{"compound": "Zn₂SnSe₄", "space_group": "I-4, #82", "system": "3 GPa", "method": "r2SCAN", "relative volume variation [%]": -6.265}